Simulation summary

bare W(110), reaction HfCl4 → HfCl3* + Cl* at a full inhibitor layer of C6H6 (bound by C6H6 → C6H5* + ½ H2; 2.7 per nm²), less one molecule per cell,, 1.48 nm² cell, gas at 10 Pa
functional: transition-state theory on r2SCAN+rVV10
remark: not checked against measurements; from a constrained structure, not a true saddle; with estimated vibrations
Arrhenius activation energy of the reaction from the adsorbed state at 250 °C: 0.03 eV
log10(ν / s⁻¹) of the reaction out of the adsorbed state at 250 °C: 13.1
log10(k/s⁻¹) from the adsorbed state at 250 °C: 12.8
log10 of the back-reaction rate constant in s⁻¹ at 250 °C: 12.0
log10 of the site-normalized forward reaction rate in s⁻¹ at 250 °C, treating the reaction as irreversible: 4.1

amorphous SiO2 with 4.1 OH per nm², reaction O-H* + MoCl5 → O-MoCl4* + HCl at a full inhibitor layer of bis(dimethylamino)dimethylsilane (bound by SiMe2(NMe2)2 + H* → SiC4H12N* + C2H7N; 2.1 per nm²), less one molecule per cell,, 1.45 nm² cell, gas at 10 Pa
functional: transition-state theory on rev-vdW-DF2//r2SCAN+rVV10
remark: not checked against measurements; one patch of a glass that a learned potential made; the reference layer relaxed to a lower form; the slab has a lower form; with estimated vibrations
Arrhenius activation energy of the reaction from the adsorbed state at 400 °C: 0.92 eV
log10(k/s⁻¹) from the adsorbed state at 400 °C: 6.3
log10 of the back-reaction rate constant in s⁻¹ at 400 °C: 7.6
activation energy from the local Arrhenius slope for gaseous product desorption at 400 °C: 0.20 eV
log10 of the desorption rate constant of the gaseous product in s⁻¹ at 400 °C: 12.8
log10 of the probability of reaction per gas-surface collision at 400 °C: -6.4

a-Si3N4 with an areal density of 4.3 per nm² for NH2 and 4.3 per nm² for NH, reaction N-H* + Hf(NMe2)4 → N-Hf(NMe2)3* + HNMe2 (Hf(NMe2)4 = tetrakis(dimethylamido)hafnium) at a full inhibitor layer of HCOOH (bound by HCOOH + NH2* → CHO2* + NH3; 4.3 per nm²), in-plane cell area 1.16 nm², pressure of the gas 10 Pa
functional: transition-state theory on r2SCAN+rVV10
remark: not checked against measurements; an unconfirmed saddle; its edge-sharing tetrahedra may be unusually reactive; one patch of a glass that a learned potential made; the slab has a lower form; with estimated vibrations
Arrhenius activation energy of the reaction from the adsorbed state at 250 °C: 0.65 eV
log10(ν / s⁻¹) of the reaction out of the adsorbed state at 250 °C: 13.1
log10(k/s⁻¹) from the adsorbed state at 250 °C: 6.9
log10 of the back-reaction rate constant in s⁻¹ at 250 °C: 7.7
log10 of the probability of reaction per gas-surface collision at 250 °C: -5.0

bare Cu(111), reaction Hf(NMe2)4 → C8H23HfN4* + H* (by C-H scission; Hf(NMe2)4 = tetrakis(dimethylamido)hafnium) at a full inhibitor layer of methanethiol (bound by MeSH → CH3S* + ½ H2; 6.1 per nm²), less one molecule per cell,, 1.48 nm² cell, gas at 10 Pa
functional: transition-state theory on optB88-vdW//r2SCAN+rVV10
remark: not checked against measurements; the inhibitors move aside, over an unknown barrier; with estimated vibrations
Arrhenius activation energy of the reaction from the adsorbed state at 250 °C: 0.65 eV
log10(k/s⁻¹) from the adsorbed state at 250 °C: 6.8
log10 of the probability of reaction per gas-surface collision at 250 °C: -10.4

amorphous HfO2 surface bearing 6.7 OH groups per nm², reaction O-H* + Ru(C6H6)(chd) → O-Ru(C6H6)(chd·H)* (Ru(C6H6)(chd) = (benzene)(1,3-cyclohexadiene)ruthenium), in-plane cell area 1.19 nm², pressure of the gas 10 Pa
functional: transition-state theory on r2SCAN+rVV10
remark: this method missed its lab check on sticking probabilities; a lower path may exist; one patch of a glass that a learned potential made
Arrhenius activation energy of the reaction from the adsorbed state at 250 °C: 1.15 eV
log10(ν / s⁻¹) of the reaction out of the adsorbed state at 250 °C: 11.5
log10(k/s⁻¹) from the adsorbed state at 250 °C: 0.4
log10 of the back-reaction rate constant in s⁻¹ at 250 °C: 6.8
log10 of the site-normalized forward reaction rate in s⁻¹ at 250 °C, treating the reaction as irreversible: -2.3

bare Ru(0001) surface, reaction MoCl5 → MoCl4* + Cl* at a full inhibitor layer of ethanol (bound by EtOH → C2H5O* + ½ H2; 5.7 per nm²), less one molecule per cell,, in-plane cell area 1.57 nm², pressure of the gas 10 Pa
functional: transition-state theory on optB88-vdW//r2SCAN+rVV10
remark: not checked against measurements; an unconfirmed saddle; the inhibitors move aside, over an unknown barrier; with estimated vibrations
Arrhenius activation energy of the reaction from the adsorbed state at 400 °C: 0.60 eV
log10(k/s⁻¹) from the adsorbed state at 400 °C: 8.7
log10 of the back-reaction rate constant in s⁻¹ at 400 °C: 12.5
log10 of the site-normalized forward reaction rate in s⁻¹ at 400 °C, treating the reaction as irreversible: 4.1

TiN(111) covered by a complete O layer continuing the N sublattice, with H on one third of the O atoms, reaction [C5H13O2Si]* + Ru(tmm)(CO)3 → [C5H13O2Si]Ru(tmm)(CO)2* + CO (Ru(tmm)(CO)3 = tricarbonyl(trimethylenemethane)ruthenium) at a full inhibitor layer of trimethoxy(propyl)silane (bound by Si(nPr)(OMe)3 + H* → SiC5H13O2* + CH4O; 1.8 per nm²), in-plane cell area 1.62 nm², pressure of the gas 10 Pa
functional: transition-state theory on r2SCAN+rVV10
remark: not checked against measurements; with estimated vibrations
Arrhenius activation energy of the reaction from the adsorbed state at 250 °C: 2.09 eV
log10(ν / s⁻¹) of the reaction out of the adsorbed state at 250 °C: 13.3
log10(k/s⁻¹) from the adsorbed state at 250 °C: -6.8
log10 of the back-reaction rate constant in s⁻¹ at 250 °C: 9.0
activation energy from the local Arrhenius slope for gaseous product desorption at 250 °C: 0.20 eV
log10(A_des / s⁻¹) for the gaseous product at 250 °C: 13.8

amorphous Al2O3 surface bearing 7.2 OH groups per nm², reaction Mo(cht)(CO)3 → Mo(cht)(CO)2* + CO (Mo(cht)(CO)3 = tricarbonyl(cycloheptatriene)molybdenum) at a full inhibitor layer of bis(dimethylamino)dimethylsilane (bound by SiMe2(NMe2)2 + H* → SiC4H12N* + C2H7N; 1.8 per nm²), less one molecule per cell,, in-plane cell area 1.11 nm², pressure of the gas 10 Pa
functional: transition-state theory on ωB97M-V//r2SCAN+rVV10
remark: not checked against measurements; one patch of a glass that a learned potential made; the slab has a lower form; with estimated vibrations
Arrhenius activation energy of the reaction from the adsorbed state at 250 °C: 1.51 eV
log10(k/s⁻¹) from the adsorbed state at 250 °C: -1.5
log10 of the back-reaction rate constant in s⁻¹ at 250 °C: 5.1
log10 of the probability of reaction per gas-surface collision at 250 °C: -10.5